First-principles data

trigonal WMo₃SeTe₇ [P3m1, No. 156], (0001) biaxial strain, ε_∥ = +1.5%, ε_⊥ = 0; rVV10; calculated band gap: 0.32 eV
rhombohedral HfZr [R3̄m, No. 166]; PBE (remark: without LO-TO splitting); ω_max(Γ): 116 cm^-1
tetragonal PbTiO3 [P4mm], -0.8% biaxial strain in the (001) plane; PBEsol (remark: without LO-TO splitting); ω_max(Γ): 683 cm^-1 [lab value: unstrained PbTiO3 (tetragonal, P4mm): highest zone-centre phonon 794 cm⁻¹ (single crystal, A1(LO3) mode, Raman)]
rhombohedral ScNbCS [R3m, No. 160]; PBEsol; enthalpy of formation: -1.15 eV/atom